{"compound": "Li11Ir7Pt4Ga22", "space_group": "C2/m", "method": "r2SCAN", "mass density [g/cm3]": 10.16, "energy above the convex hull of competing phases [meV per atom]": 6, "cohesion energy [eV per atom]": 4.04, "DOS at the Fermi level [per eV per atom]": 0.35}
{"compound": "tetragonal LaIrSi (lanthanum iridium silicide)", "space_group": "P4/nmm, tetragonal", "method": "r2SCAN", "formation energy from the elements [eV per atom]": -1.0}
{"compound": "MgAgAs-type LuNiSb", "method": "r2SCAN+rVV10", "magnetic moment [μ_B/atom]": 0.0}
{"compound": "AlAs/GaAs heterostructure with a cation-first interface and −0.5% strain in GaAs", "method": "HSE06 with PBE spin-orbit shift and PBE potential alignment", "remark": "positive if it keeps its carrier in the second material", "valence-band offset ΔEv [eV]": 0.528, "CBM offset [eV]": 0.0941}
{"compound": "tetragonal Y-Ni-Sn compound YNi₄Sn₂", "space_group": "P4₂/mnm, tetragonal", "method": "r2SCAN", "formation energy from the elements [eV per atom]": -0.3}
{"compound": "Si-face 3C-SiC(111) with mixed F/H/NH₂ termination (1/3 ML each) under −3% strain", "method": "HSE06", "ionisation potential Ip [eV]": 5.77, "χ [eV]": 3.77}
{"compound": "tetragonal Cr₅Ge₃ (chromium germanide)", "space_group": "I4/mcm, tetragonal", "method": "r2SCAN", "calculated energy band gap [eV]": 0.0}
{"compound": "Tl2Cu3AlSe4", "space_group": "P42/mcm", "method": "HSE06", "calculated energy band gap [eV]": 1.4}
{"compound": "synthetic diamond (C) grown at 830 °C and containing boron impurities at 10^17.4 per cm³", "method": "Our DFT code (r2SCAN)", "log₁₀(p/cm⁻³)": 16.35, "log10 of the solid solubility limit in atoms/cm³": 18.43, "supersaturation Δμ [eV]": -0.423}
{"compound": "TiC on 2.1 nm HfO2 and 0.7 nm SiO2, oxygen plane with 3 vacant, contact plane with 4 vacant, second plane with 4 N", "method": "Our DFT code (r2SCAN)", "gate voltage at threshold [V]": -0.274, "log₁₀ of the gate current density Jg [A/cm²]": -2.63, "effective work function [eV]": 3.94}
{"compound": "crystal of silicon grown at 1200 °C with aluminum impurities at a density of 10^18 cm⁻³", "method": "VASP (PBEsol with hybrid band edges)", "remark": "in holes, at the solubility limit", "log₁₀ of the upper limit on doping in cm⁻³": 19.59}
{"compound": "hexagonal lithium borocarbide", "space_group": "P6₃/mmc, hexagonal", "method": "r2SCAN", "magnetic moment [μ_B/atom]": 0.0}
{"compound": "SnS grown at 300 °C (anion share 0.98) with Na at a doping level of 10^19.95 cm⁻³", "method": "VASP (PBEsol with hybrid band edges)", "log₁₀(p/cm⁻³)": 19.95, "acceptor ionization energy [eV]": 0.00140, "log10(compensating charge concentration [cm^-3])": 14.2, "supersaturation Δμ [eV]": 0.0706}
{"compound": "orthorhombic Ba₂CuSi (barium copper silicide)", "space_group": "Pmmn, orthorhombic", "method": "r2SCAN", "mass density [g/cm3]": 4.94, "energy above the convex hull of competing phases [meV per atom]": 29, "cohesion energy [eV per atom]": 3.46, "DOS at the Fermi level [per eV per atom]": 0.51}
{"compound": "rhombohedral CaMo₆S₈ (calcium molybdenum sulfide)", "space_group": "R3̄, rhombohedral", "system": "(213̄1) face", "method": "r2SCAN", "remark": "perhaps lowered by a distortion", "specific surface energy [J/m2]": 0.6}
{"compound": "orthorhombic Ag₃VS₄ (silver vanadium sulfide)", "space_group": "Pmn2₁, orthorhombic", "method": "r2SCAN", "electronic contribution to the dielectric constant from r2SCAN": 10.07}
{"compound": "hexagonal MgMoB₄ (magnesium molybdenum boride)", "space_group": "P6/mmm, hexagonal", "method": "r2SCAN", "volume per atom [Å³ per atom]": 9}
{"compound": "cubic Ba₂ZrSnO₆ (barium zirconium tin oxide)", "space_group": "Fm3̄m, cubic", "method": "the learned potential PET-OMATPES (at r2SCAN's structures)", "formation energy calculated with a machine-learned force field (MLFF) [eV per atom]": -3.129, "MLIP energy relative to the mixture or to the other trial [meV per atom]": -11, "MLIP pressure at the DFT cell [GPa]": -0.1}
{"compound": "orthorhombic Na₂MgCl₄ (sodium magnesium chloride)", "space_group": "Pbam, orthorhombic", "method": "r2SCAN+rVV10", "calculated energy band gap [eV]": 5.8}
{"compound": "hexagonal Ti-Os-Ga compound Ti₃OsGa₅", "space_group": "P6̄2m, hexagonal", "method": "r2SCAN", "formation energy from the elements [eV per atom]": -0.4}
{"compound": "hexagonal YPtP (yttrium platinum phosphide)", "space_group": "P6̄m2, hexagonal", "method": "r2SCAN", "formation energy from the elements [eV per atom]": -1.5}
{"compound": "orthorhombic Tm-Pd-Tl compound Tm₅Pd₂Tl", "space_group": "Cmcm, orthorhombic", "method": "r2SCAN", "volume per atom [Å³ per atom]": 25}
{"compound": "(dimethylamino)difluorosilane at 400 °C", "method": "B3LYP-D3(BJ) saddle energies with OrbMol vibrations in transition-state theory", "base-10 logarithm of the selectivity for oxide": 3.62}
{"compound": "monoclinic Al₄Hf₃S₁₂ (aluminum hafnium sulfide)", "space_group": "C2/m, monoclinic", "method": "r2SCAN+rVV10", "mass density [g/cm3]": 4.02, "cohesion energy [eV per atom]": 5.12}
{"compound": "rhombohedral CeAc₂O₄S", "space_group": "R3̄m, rhombohedral", "method": "r2SCAN+U", "formation energy from the elements [eV per atom]": -3.5}
{"compound": "GaAs with 40% GaP, doped with 10^18.7 cm⁻³ Be, grown at 600 °C with anion share 0.7", "method": "VASP (PBEsol)", "log₁₀(p/cm⁻³)": 18.70, "supersaturation Δμ [eV]": -0.554}
{"compound": "trigonal caesium hexafluorozirconate", "space_group": "P3̄m1, trigonal", "method": "HSE06", "calculated energy band gap [eV]": 9.2}
{"compound": "anosovite-type tritantalum pentanitride", "method": "r2SCAN", "magnetic moment [μ_B/atom]": 0.0}
{"compound": "In4PAs3 on AlGaSb2 at −1% strain, cation first", "method": "Our DFT code (LDA)", "remark": "positive if it keeps its carrier in the second material", "valence-band offset ΔEv [eV]": 0.405, "CBM offset [eV]": -0.985}
{"compound": "Sc2(HPO3)3", "space_group": "P63/m", "method": "G0W0 from r2SCAN", "lowest direct QP gap from one-shot GW starting from r2SCAN [eV]": 8.69, "Eg,dir − Eg (G0W0 on r2SCAN) [eV]": 0.03}
{"compound": "tetragonal Ba₃Tb₈CdPd₄O₂₀", "space_group": "P4/n, tetragonal", "method": "r2SCAN", "mass density [g/cm3]": 8.42}
{"compound": "Cu Σ5(210) with B", "method": "PBE", "work of separation (WoS) [J/m2]": 2.67, "solute segregation energy ΔE_seg [eV per solute]": -1.32, "segregation energy of the most weakly bound solute [eV]": -1.32, "grain boundary expansion [angstrom]": 0.416}